| crystal | space group | functional | volume [Å³/atom] |
|---|---|---|---|
| Ti3NbN5 | Cmcm | GGA-PBEsol | 10.2 |
| HfTa2B2C2 | P-6m2 | r²SCAN | 10.6 |